Simulation summary

According to rev-vdW-DF2//r2SCAN+rVV10, the reaction Hf* + 4 F* + 2 SiBr4(g) → Hf vacancy + HfF2Br2(g) + 2 SiFBr3(g) at a top Hf atom (originally bonded to 6 F) on HfOF<sub>2</sub> in amorphous form (1.39 nm² supercell) (remark: r2SCAN+rVV10 missed its lab check on which materials etch; one site of one small amorphous model) has a net reaction energy per atom removed of 1.73 eV. According to rev-vdW-DF2//r2SCAN+rVV10, the reaction Ti* + 4 CH3COOH(g) → Ti vacancy holding 4 H + Ti(CH3COO)4(g) at a top Ti atom (originally bonded to 5 O) on pristine rutile TiO<sub>2</sub>(110) (1.15 nm² supercell) (remark: r2SCAN+rVV10 missed its lab check on which materials etch; sensitive to the slab's thickness) has a net reaction energy per atom removed of -1.14 eV. According to r2SCAN+rVV10, the etch reaction AlF3(s) + 2 C2H6(g) → AlF(C2H5)2(g) + 2 HF(g) of bulk solid AlF<sub>3</sub> (R-3c) has a net reaction energy per atom removed of 7.44 eV. According to rev-vdW-DF2//r2SCAN+rVV10, the etch reaction 1/2 Y2O3(s) + 3 HCl(g) + CO(g) → YCl3(CO)(g) + 1.5 H2O(g) of bulk solid Y<sub>2</sub>O<sub>3</sub> (Ia-3) (remark: only r2SCAN+rVV10 has a lab check's verdict) has a net reaction energy per atom removed of 0.53 eV. According to r2SCAN+rVV10, the reaction Sc* + 3 F* + 2 Al(CH3)3(g) → Sc vacancy + ScF(CH3)2(g) + 2 AlF(CH3)2(g) at a top Sc atom (originally bonded to 6 F) on sixfold-coordinated site on ScF<sub>3</sub>(100) (1.62 nm² supercell) (remark: this method missed its lab check on which materials etch; includes a rearrangement of the surface; the vacancy's form may be peculiar to r2SCAN+rVV10) has a net reaction energy per atom removed of 5.61 eV. According to RPBE//r2SCAN+rVV10, the reaction Ca* + 2 F* + Al(CH3)3(g) → Ca vacancy + CaF(CH3)(g) + AlF(CH3)2(g) at a top Ca atom (originally bonded to 7 F) on (111) CaF<sub>2</sub> surface (1.52 nm² supercell) (remark: r2SCAN+rVV10 missed its lab check on which materials etch) has a net reaction energy per atom removed of 5.34 eV. According to HSE06-D3(BJ)//r2SCAN+rVV10, the reaction Hf* + 4 F* + 2 Ga(NMe2)3(g) → Hf vacancy + HfF2(NMe2)2(g) + 2 GaF(NMe2)2(g) at a top Hf atom (originally bonded to 6 F) on (100) HfF<sub>4</sub> surface (1.52 nm² supercell) (remark: r2SCAN+rVV10 missed its lab check on which materials etch) has a net reaction energy per atom removed of 4.00 eV. At the RPBE//r2SCAN+rVV10 level, the reaction Ga* + 3 F* + 3 Al(CH3)3(g) → Ga vacancy + Ga(CH3)3(g) + 3 AlF(CH3)2(g) at a top Ga atom (originally bonded to 3 F and 2 O) on fluorinated β-Ga<sub>2</sub>O<sub>3</sub>(010) with 11.6×10¹⁴ F/cm² (1.37 nm² supercell) (remark: r2SCAN+rVV10 missed its lab check on which materials etch; the surface is metastable, as it has a lower form) shows a net reaction energy per atom removed of -1.10 eV. According to ωB97M-V//r2SCAN+rVV10, the reaction In* + 3 F* + 3 C2H6(g) → In vacancy + In(C2H5)3(g) + 3 HF(g) at a top In atom (originally bonded to 3 O and 3 F) on fluorinated (111) surface of cubic bixbyite In<sub>2</sub>O<sub>3</sub>, 3.4 F atoms/nm² (1.78 nm² supercell) (remark: r2SCAN+rVV10 missed its lab check on which materials etch) has a net reaction energy per atom removed of 9.38 eV. At the ωB97M-V//r2SCAN+rVV10 level, the reaction Ba* + 2 F* + 2 Hacac(g) → Ba vacancy + Ba(acac)2(g) + 2 HF(g) at a top Ba atom (originally bonded to 7 F) on (111) BaF<sub>2</sub> surface (1.48 nm² supercell) (remark: r2SCAN+rVV10 missed its lab check on which materials etch) shows a net reaction energy per atom removed of 5.50 eV. At the r2SCAN+rVV10 level, the reaction La* + 3 F* + 3 HNMe2(g) → La vacancy + La(NMe2)3(g) + 3 HF(g) at a top La atom (originally bonded to 9 F) on (0001) LaF<sub>3</sub> surface (1.33 nm² supercell) (remark: this method missed its lab check on which materials etch) shows a net reaction energy per atom removed of 10.87 eV. At the ωB97M-V//r2SCAN+rVV10 level, the etch reaction SnF4(s) + 4 Hacac(g) → Sn(acac)4(g) + 4 HF(g) of bulk solid SnF<sub>4</sub> (I4/mmm) (remark: only r2SCAN+rVV10 has a lab check's verdict) shows a net reaction energy per atom removed of 2.01 eV. According to ωB97M-V//r2SCAN+rVV10, the reaction Hf* + 4 F* + H(Me2amd)(g) → Hf vacancy + HfF3(Me2amd)(g) + HF(g) (Me2amd = N,N'-dimethylacetamidinate) at a top Hf atom (originally bonded to already come out onto the surface, 6.3 Å from its site, and has 6 F) on surface-fluorinated monoclinic HfO<sub>2</sub>(-111) (F coverage: 18.3 atoms/nm²) (with surface reconstruction, 1.31 nm² surface cell) (remark: r2SCAN+rVV10 missed its lab check on which materials etch; the surface has many rebuilt forms, and lower ones may exist; the surface is metastable, as it has a lower form) has a net reaction energy per atom removed of 3.09 eV. According to RPBE//r2SCAN+rVV10, the reaction Zr* + 4 F* + Htfac(g) → Zr vacancy + ZrF3(tfac)(g) + HF(g) (tfac = trifluoroacetylacetonate) at a top Zr atom (originally bonded to 6 F) on β-ZrF4(100) (1.54 nm² cell) (remark: r2SCAN+rVV10 missed its lab check on which materials etch) has a net reaction energy per atom removed of 0.86 eV. According to rev-vdW-DF2//r2SCAN+rVV10, the reaction Al* + 3 F* + HNMe2(g) → Al vacancy + AlF2(NMe2)(g) + HF(g) at a top Al atom (originally bonded to 3 F and 3 O) on fluorine-passivated α-Al<sub>2</sub>O<sub>3</sub>(0001) with 10.2 fluorine atoms per nm² (with surface reconstruction, 1.37 nm² surface cell) (remark: r2SCAN+rVV10 missed its lab check on which materials etch; the starting site has a lower form; the surface has many rebuilt forms, and lower ones may exist) has a net reaction energy per atom removed of 4.87 eV. According to r2SCAN+rVV10, the etch reaction InF3(s) + 3 Hacac(g) → In(acac)3(g) + 3 HF(g) of bulk solid InF<sub>3</sub> (R-3c) has a net reaction energy per atom removed of 1.98 eV. According to ωB97M-V//r2SCAN+rVV10, the reaction Hf* + 4 F* + iPrOH(g) → Hf vacancy + HfF3(OiPr)(g) + HF(g) at a top Hf atom (originally bonded to 6 F) on (100) HfF<sub>4</sub> surface (1.52 nm² supercell) (remark: r2SCAN+rVV10 missed its lab check on which materials etch) has a net reaction energy per atom removed of 3.99 eV. According to HSE06-D3(BJ)//r2SCAN+rVV10, the reaction Mg* + 2 Cl* + 2 CH3CN(g) → Mg vacancy + MgCl2(CH3CN)2(g) at a top Mg atom (originally bonded to 5 Cl) on (10-14) MgCl<sub>2</sub> surface (1.56 nm² supercell) (remark: not checked against measurements) has a net reaction energy per atom removed of 1.57 eV. According to RPBE//r2SCAN+rVV10, the reaction Ni* + 2 Cl* + PEt3(g) → NiCl2(PEt3)(g) at the added Ni atom (originally bonded to 4 Cl) on NiCl<sub>2</sub>(10-14) + 1 NiCl<sub>2</sub> unit (1.44 nm² supercell) (remark: not checked against measurements; a structure isn't fully relaxed; another spin state is close in energy; its electronic state is in doubt) has a net reaction energy per atom removed of -1.18 eV. According to ωB97M-V//r2SCAN+rVV10, the etch reaction CaO(s) + 2 Hacac(g) → Ca(acac)2(g) + H2O(g) of bulk solid CaO (Fm-3m) (remark: only r2SCAN+rVV10 has a lab check's verdict) has a net reaction energy per atom removed of 0.16 eV. According to HSE06-D3(BJ)//r2SCAN+rVV10, the etch reaction LaCl3(s) + 3 Hacac(g) → La(acac)3(g) + 3 HCl(g) of bulk solid LaCl<sub>3</sub> (P63/m) (remark: only r2SCAN+rVV10 has a lab check's verdict) has a net reaction energy per atom removed of 2.89 eV. At the rev-vdW-DF2//r2SCAN+rVV10 level, the reaction Al* + 3 F* + NH3(g) → Al vacancy + AlF3(NH3)(g) at a top Al atom (originally bonded to 4 F and 2 O) on AlOF in amorphous form (with surface reconstruction, 1.39 nm² surface cell) (remark: not checked against measurements; one site of one small amorphous model) shows a net reaction energy per atom removed of 2.97 eV. At the rev-vdW-DF2//r2SCAN+rVV10 level, the reaction Rh* + Hacac(g) → Rh(acac)(g) + 0.5 H2(g) at the added Rh atom (originally bonded to 3 Rh) on Rh(111) with an adatom (1.55 nm² supercell) (remark: not checked against measurements; another spin state is close in energy; its electronic state is in doubt; r2SCAN+rVV10's magnetism here may be an artefact) shows a net reaction energy per atom removed of 2.45 eV. At the ωB97M-V//r2SCAN+rVV10 level, the reaction Zn* + 2 F* + Al(CH3)3(g) → ZnF(CH3)(g) + AlF(CH3)2(g) at the added Zn atom (originally bonded to 5 F) on ZnF2(110) with one added ZnF2 unit (1.65 nm² cell) (remark: r2SCAN+rVV10 missed its lab check on which materials etch) shows a net reaction energy per atom removed of 0.88 eV.